Calculated properties

## otherwise hydrogen-terminated Si(110) surface, cell's unreacted Si-H bonds (8, held in place) around the step SiH2Cl2(g) → SiHCl2* + H* (at two bonded surface atoms (bare Si and bare Si)), in-plane cell area of 1.3 nm²
PBEsol Born charges results
remark: not checked against measurements; the product may have lower forms; rough, from few k-points
total IR int. of their str. modes (after step, out-of-plane E-field): 44 km/mol